Simulation summary

| formula | space group | system | method | remark | result |
|---|---|---|---|---|---|
| the reaction C2H5* → CH3CH* + H* on Ni-terminated δ-Ni2Si(100) (axes b < a < c) | - | - | harmonic transition-state theory on optB88-vdW//rev-vdW-DF2 | the same calculation in rev-vdW-DF2 missed its lab check on barriers | log10 of the forward rate coefficient in s⁻¹ at 200 °C 6.8; log10 of the forward rate coefficient in s⁻¹ at 300 °C 7.9; log10 of the forward rate coefficient in s⁻¹ at 400 °C 8.7; log10 of the site-normalized backward rate constant in s⁻¹ at unit coverages, 300 °C 10.4 |
| a-InZnO (In:Zn = 5:1) | - | In atom (bonded to 6 O; 3.26 Å from the defect) at interstitial H (charge +1; as a hydroxyl; nearest metals In at 2.4 Å, Zn at 2.5 Å, In at 2.6 Å, Zn at 2.9 Å and In at 3.2 Å) | LAK on r2SCAN geometries | such values missed their lab check, which had only other elements; a learned potential made the glass | C_Q (e²qQ/h) of ¹¹⁵In -180 MHz |
| an O vacancy in amorphous Ga-Zn oxide (Ga:Zn = 2:1) | - | mean over sites | HSE06 (relaxed in HSE06) | a learned potential made the glass; not checked against measurements | lowest single-hop barrier, charge +2, vacancy moving 0.81 eV |
| an antiparallel bilayer of HfS2 on ZrS2 in AbC CbA stacking | - | sites lettered from the bottom, anions in capitals, strained to a common lattice | optB86b-vdW | not checked against measurements | change in electrostatic potential from the bottom vacuum to the top vacuum 40.5 mV |
| non-crystalline Si3N4 with 4.3 surface NH2 and 4.3 surface NH per square nanometer | - | reaction N-H* + MoCl5 → N-MoCl4* + HCl at a full inhibitor layer of pivalic acid (bound by tBuCOOH + NH2* → C5H9O2* + NH3; 3.4 per nm²), less one molecule per cell,, lateral cell area: 1.16 nm² | rev-vdW-DF2//r2SCAN+rVV10 | not checked against measurements; from a constrained structure, not a true saddle; its edge-sharing tetrahedra may be unusually reactive; one patch of a glass that a learned potential made; the slab has a lower form; the true top may be higher | ΔE‡ relative to the separated reactants -0.56 eV; ΔE‡ (from the adsorbed state) 0.41 eV; increase in TS energy caused by the inhibitor, relative to the uninhibited surface, each at its best site 0.28 eV |
| clean TiN(100) | - | TiCl4 adsorbed on a full inhibitor layer of butanethiol (bound by BuSH → C4H9S* + ½ H2; 5.6 per nm²), lateral cell area: 1.78 nm² | optB88-vdW//r2SCAN+rVV10 | not checked against measurements; the reference layer relaxed to a lower form | molecular adsorption energy (negative if bound) -0.49 eV |
| Al(C2H5)3(ads) → Al(C2H5)2(ads) + C2H5(ads) on θ-CuAl2(001) (Al termination, C2H5 precoverage 6.2 nm⁻²) | - | simulation cell of 1.46 nm² in the surface plane | RPBE//rev-vdW-DF2 | the surface itself rearranges; the layer rearranges into a higher form than its reference, and a lower one may exist; the reactant is unbound in this method, so this means little | forward barrier Ea,fwd, referenced to the adsorbed reactant 4.46 eV |
| BHCl2 adsorbed on Ru(0001) | - | - | detailed balance with unit sticking on optB88-vdW//rev-vdW-DF2 | the same calculation in rev-vdW-DF2 missed its lab check on binding energies | log10 k_des (s⁻¹) at 200 °C -3.8; log10 k_des (s⁻¹) at 300 °C -0.2; log10 k_des (s⁻¹) at 400 °C 2.3 |
| InGaZnO4 in a low-density amorphous state at 4.75 g/cm³ | - | Zn atom (bonded to 4 O; 3.78 Å from the defect) at an O vacancy (charge 0; the missing O was bonded to 3 In and 1 Ga; nearest metals In at 2.0 Å, Ga at 2.0 Å, In at 2.2 Å, In at 2.5 Å and Zn at 3.5 Å) | LAK on r2SCAN geometries | such values missed their lab check; a learned potential made the glass | ⁶⁷Zn C_Q 30.8 MHz |
| the aqueous cleavage of the Si-O bond of Si(OSiH3)(OH)F-OSiH3 (a cluster model of SiO2) by HF | - | 3 further explicit waters, etchant at 1 mol/L, associative path | ωB97M-V/SMD//B3LYP-D4 | this method missed its lab check | Gibbs free energy of association of the separated reactants into the reactant complex at 25 °C 22.7 kJ mol⁻¹; Gibbs energy change at 25 °C on going from the separated reactants to transition state 1 (Si-F formation accompanied by 2 H transfers) 44.7 kJ mol⁻¹; ΔG(INT1, adduct) at 25 °C relative to separated reactants 24.5 kJ mol⁻¹; Gibbs energy ΔG of transition state 2 (transfer of hydrogen) relative to the infinitely separated reactants at 25 °C 36.5 kJ mol⁻¹; ΔG(IM2) relative to isolated reactants (adduct, T = 25 °C) 36.0 kJ mol⁻¹; Gibbs energy ΔG of the Si–O bond-breaking transition state TS3 at 25 °C referenced to infinitely separated reactants 40.1 kJ mol⁻¹ |
| aqueous cleavage of the Si-O bond of Si(OH)2(O⁻)-OSiH3 (a cluster model of SiO2 in an alkali) by acid hydrolysis with H3O⁺ | - | 3 added explicit waters, c(etchant) = 1 mol/L, along the associative path | PBE0-D3(BJ)/SMD//B3LYP-D4 | this method missed its lab check; the change with temperature is unreliable | base-10 logarithm of the per-bond Eyring rate in s⁻¹ at 80 °C and an etchant concentration of 1 mol L⁻¹ 1.7; base-10 logarithm of the per-bond Eyring rate in s⁻¹ at 160 °C and an etchant concentration of 1 mol L⁻¹ 3.4 |
| vacuum-separated HfO2 (001) slab containing 6 cation planes and constructed from the antipolar orthorhombic structure (space group Pbca) | - | Miller indices refer to a 10.0 × 5.2 × 5.0 Å cell, 2 O per 52 Å² cell on each surface replaced by 2 F each | one-shot HSE06 on r2SCAN+rVV10 orbitals and geometries | not checked against measurements; the k-mesh can miss a band edge | electron affinity (EA) based on the bulk conduction band edge, averaged over the top and bottom surfaces 3.73 eV |
| Si0.5Ge0.5(100), with OH on each dimer's Si and H on its Ge, on alternate sides of the row | - | etch step (*Ge)(*GeH)(*Si)Si(OH) + HF(g) + HF(g) → (*GeH)(*Si)SiF(OH) + *GeH + HF(g) (HF breaking the Si-Ge back bond, with a second HF as the proton's relay), at the Si that starts bonded to O at 1.66, Si at 2.36, Ge at 2.39 and Ge at 2.47 Å, whose 2.39 Å bond breaks, 1.22 nm² cell | r2SCAN+rVV10 | this method missed its lab check on barriers; one random arrangement of the alloy | intrinsic activation barrier (referenced to the adsorbed reactants) 1.67 eV; saddle-point energy relative to the separated-reactant asymptote 0.20 eV; transition-state energy relative to the adsorbed products 1.42 eV |
| Ru_2 on clean GaAs(110) | - | most stable structure found, including reactions with the surface | DFT (PBEsol) | the same calculation in r2SCAN+rVV10 missed its lab check; an atom lies within the surface; it reacts with the surface, and a lower structure may well be missing | per-atom dissociation energy of the supported cluster into isolated adatoms 0.64 eV; energy per atom above the bulk-metal reference 1.61 eV; cohesive energy per atom of the adsorbed cluster, including its bonding to the surface, vs. free atoms (positive = bound) 6.16 eV |
| dissociation of gas-phase GaO(OH)⁺ into Ga(OH)⁺ and O | - | - | ωB97M-V//ωB97X-D3(BJ) | not checked against measurements | dissociation energy D_0 2.81 eV |
| oxidation of the Si–Ge bond in the SiGe cluster model Si(SiH3)2(OH)-GeH3 by H2O2 in aqueous solution | - | 1 M etchant, +3 explicit H2O, multi-step oxidation | B3LYP-D4/C-PCM | this method missed its lab check; ωB97M-V's barriers for Ge and SiGe are far above those from measured etch rates | Gibbs free energy increase at 25 °C between the two points that define the ωB97M-V barrier 86.1 kJ mol⁻¹ |
| perovskite SrHfO3 with 2 Ta for Hf and 1 Sr vacancy in 8 formula units | - | lowest arrangement found, stress-free, space group P1, pseudocubic axes a ≤ b ≤ c, single domain at 0 K and fixed strain | r2SCAN+rVV10 with PBEsol's Born charges and ε∞ | this method missed its lab check; the cell is polar, so this may be a frozen ferroelectric's response | orientationally averaged static dielectric constant 34.1; a-axis static dielectric constant 33.8; static dielectric tensor component εbb 35.2; c-axis static dielectric constant 33.4 |
| the product complex of the gas-phase reaction Hf(CH3O)3Cp + Si(OH)(NH2)3 → Hf(OSi(NH2)3)(CH3O)2Cp + CH3OH | - | singlet; second reactant: a molecular model of a silanol on nitride; surface modeled: silicon nitride | ωB97X-D3(BJ) | - | d(Hf–O) for the bond broken by the reaction 2.36 Å; Mayer bond order for the hafnium–oxygen bond that undergoes cleavage in the reaction 0.30; d(H–O) for the bond broken by the reaction 2.52 Å; Mayer bond order for the hydrogen–oxygen bond that undergoes cleavage in the reaction 0.00; r(Hf–O) for the bond made in the reaction 2.02 Å; Hf-O MBO (bond formed on reaction) 0.82 |
| F in place of one Si atom 4.6 Å below the Si/Ti-terminated C54-TiSi2(131) surface | - | axes a < b < c | rev-vdW-DF2 | - | height of F relative to the top atomic plane of the clean surface -4.61 Å; F displacement from the ideal lattice site 0.57 Å; minimum F–Ti interatomic distance 2.05 Å; Bader charge on F -0.79 e; maximum host-atom displacement Δr_max 0.24 Å |
| gas-phase dissociative electron attachment e⁻ + Cu(acac)(OH2) → Cu(acac)⁻ + H2O | - | acac: acetylacetonato | r2SCAN-D4//ωB97X-D3(BJ) | not checked against measurements | 0 K thermochemical threshold energy 0.27 eV |
| amorphous TiO2 surface with an OH density of 4.1 nm⁻² | - | reaction O-H* + Ru(dmpd)2 → O-Ru(dmpd)* + Hdmpd (Ru(dmpd)2 = bis(2,4-dimethylpentadienyl)ruthenium), lateral cell area: 1.46 nm² | r2SCAN+rVV10 | this method missed its lab check on barriers; one patch of a glass that a learned potential made | ΔE‡ (from the adsorbed state) 0.66 eV; ΔE‡ relative to the separated reactants -0.64 eV |
| AlN(0001) with Al on-top site coverages θ(NH2) = 0.75 and θ(NH3) = 0.25 | - | band of the wag of NH2 bonded to Al (mixed with the rock of NH2 bonded to Al; motion of the slab's own bonds; the highest in wavenumber of 3 such; one mode per cell), lateral cell size 1.0 nm² | r2SCAN+rVV10 | not checked against measurements; the slab has an unscreened polarization field | out-of-plane IR intensity per cell 0.6 km/mol |
| amorphous In-Ga-Zn-O (In:Ga:Zn = 1:3:2) | - | O atom (bonded to 1 In and 2 Ga; 2.67 Å from the defect) at an O vacancy holding one H (charge +1; as H on metal; the missing O was bonded to 1 In and 3 Ga; nearest metals Ga at 1.6 Å, Ga at 2.3 Å, In at 2.4 Å, Ga at 2.5 Å and Ga at 3.1 Å) | HSE06 on r2SCAN geometries | such values missed their lab check; a learned potential made the glass | ¹⁷O quadrupole coupling C_Q (eQV_zz/h) 5.37 MHz |
| an NbOI2-type monolayer of NbOI2 | - | at -2% biaxial strain, in a form with no polar shift, on the polar form's lattice | r2SCAN+rVV10 | not checked against measurements; it has no polar well | total energy with respect to the polar structure 0.0 meV per 8-atom cell |
| hydroxylated α-cristobalite SiO2(101) (single silanols, 4.9 OH/nm²) | - | band of the bend of OH bonded to Hf (mixed with the torsion of OH bonded to Si; Hf-O stretch of OH bonded to Hf; one mode per cell) at the reacting site after the step Hf-O-H* + HfCl4 → Hf-O-HfCl3* + HCl (earlier: HfCl4 binds at O-H and loses Cl as HCl, then H2O replaces the grafted group's Cl with OH, releasing HCl (three times)), lateral cell size 1.6 nm² | r2SCAN+rVV10 | the product may have lower forms | proportion of the band due to the named motion 58 % |
| the aqueous cleavage of the Si-O bond of Si(NH2)3-OSiH3 (a cluster model of silicon oxynitride) by H3PO4 | - | 3 further explicit waters, etchant at 1 mol/L, an alternative to the lowest path found, associative path | ωB97M-V/SMD//B3LYP-D4 | this method missed its lab check | ΔG‡ at 25 °C (maximum rise in G from the reactants or any prior minimum) 116.5 kJ mol⁻¹ |
| corundum (Al2O3) | - | vacancy on the Al sublattice, μ_tot(q = +2) = 3 μB, μ_tot(q = +1) = 2 μB | HISS | the same atoms are lower as another defect; such values missed their lab check | vertical luminescence energy for conduction-band electron capture, initial defect charge +2 6.53 eV; vertical optical ionization energy, hole to the valence band, initial charge state +2 2.91 eV |
| gaseous AuMe3(NMe3) | - | - | PBE0-D3(BJ) | - | electric dipole moment 4.18 D; ε_HOMO -6.06 eV; calculated HOMO-LUMO separation 5.66 eV; vibrational zero-point energy 613.2 kJ mol⁻¹; S° at T = 298 K 483 J/(mol K); wavenumber of the strongest IR-active mode in the harmonic approximation 3023 cm^-1 |
| cubic BAs | - | substitutional N impurity at the As site, neutral defects at 1e20 cm⁻³ | PBEsol (partly with r2SCAN force constants) + T-matrix and Boltzmann transport | the same calculation in r2SCAN missed its lab check | 200 K lattice thermal conductivity 299 W m-1 K-1; 400 K lattice thermal conductivity 176 W m-1 K-1; 600 K lattice thermal conductivity 134 W m-1 K-1 |
| Σ33 (441)[1-10] symmetric tilt grain boundary in fcc Ag | - | - | r2SCAN + Landauer transport | this method missed its lab check; a lower structure may exist; may depend on the cell's size | Sharvin-corrected specific resistance 0.199 fΩ m²; mean reflection coefficient for electrons 15.2 %; Landauer–Büttiker conductance per unit area 0.7627 ×10¹⁵ S/m² |
| W | Im-3m | vacancy-trapped nitrogen, vacancy creation plus N insertion beside 5 W, NH3 dissociating to supply N and give off H2 | DFT (r2SCAN) | not checked against measurements | E_sol (no ZPE) 3.44 eV; dissolution energy including zero-point vibrational energy 3.02 eV |
| an adlayer of Cp on Pt(111) | - | 1.69 nm² cell | rev-vdW-DF2 | not checked against measurements | mean reaction energy per adsorbate for forming the adlayer from CH4(g) and H2(g), at 0.6 nm⁻² 3.87 eV; mean reaction energy per adsorbate for forming the adlayer from CH4(g) and H2(g), at 1.2 nm⁻² 3.98 eV; mean reaction energy per adsorbate for forming the adlayer from CH4(g) and H2(g), at 1.8 nm⁻² 4.10 eV; mean reaction energy per adsorbate for forming the adlayer from CH4(g) and H2(g), at 2.4 nm⁻² 4.22 eV; mean reaction energy per adsorbate for forming the adlayer from CH4(g) and H2(g), at 3.0 nm⁻² 4.57 eV; mean reaction energy per adsorbate for forming the adlayer from CH4(g) and H2(g), at 4.1 nm⁻² 5.11 eV |